Computed values

- substitutional Si at a site 1.8 Å below the Rh(100) surface: rev-vdW-DF2 Δz of Si from the topmost clean-surface atoms (positive outward) -1.81 Å, off-center displacement of Si 0.02 Å, closest silicon–rhodium contact distance 2.56 Å, AIM atomic charge q_Si 0.81 e, maximum displacement of the host atoms 0.07 Å
- substitutional Si at the Ta site 1.3 Å below the Al-terminated Al₃Ta(110) surface, Si relaxes off the site: rev-vdW-DF2 Δz of Si from the topmost clean-surface atoms (positive outward) -0.37 Å, off-center displacement of Si 0.89 Å, closest silicon–aluminum contact distance 2.66 Å, AIM atomic charge q_Si -1.29 e, maximum displacement of the host atoms 0.18 Å
- substitutional Si at the Ru site 2.1 Å below the Al/Ru-terminated RuAl(110) surface: rev-vdW-DF2 Δz of Si from the topmost clean-surface atoms (positive outward) -1.85 Å, off-center displacement of Si 0.26 Å, closest silicon–ruthenium contact distance 2.41 Å, closest silicon–aluminum contact distance 2.69 Å, AIM atomic charge q_Si -0.08 e, maximum displacement of the host atoms 0.45 Å
- Si in place of one Co atom 0.9 Å below the Co/Si-terminated CoSi(100) surface, Si relaxes off the site: rev-vdW-DF2 Δz of Si from the topmost clean-surface atoms (positive outward) 0.69 Å, off-center displacement of Si 1.56 Å, r(Si–Si) to the nearest neighbouring Si atom 2.38 Å, closest silicon–cobalt contact distance 2.40 Å, AIM atomic charge q_Si 0.13 e, maximum displacement of the host atoms 0.23 Å